DFT results

1. low quartz (SiO2), Li_i defect, net magnetization 1 μB (q = 0), 0 μB (q = -1): DFT (r2SCAN) (remark: one charge is never the lowest (negative U); one vibration describes it poorly; from an extrapolated curve; such values missed their lab check) mean number of phonons emitted (Huang–Rhys factor) on relaxing in charge state -1 from the charge 0 geometry 82
2. monoclinic HfO2 (space group P21/c), Sc on Hf's site next to interstitial H, net spin 1 μB at charge -1 and 0 μB at charge -2: DD-r2SCAN (remark: one charge is never the lowest (negative U); the pair isn't bound at some charges; one vibration describes it poorly; such values missed their lab check) mean number of phonons emitted (Huang–Rhys factor) on relaxing in charge state -1 from the charge -2 geometry 19, energy of the effective phonon mode at charge -1, 1D configuration coordinate for the -1/-2 transition 100 meV, mean number of phonons emitted (Huang–Rhys factor) on relaxing in charge state -2 from the charge -1 geometry 61, energy of the effective phonon mode at charge -2, 1D configuration coordinate for the -1/-2 transition 54 meV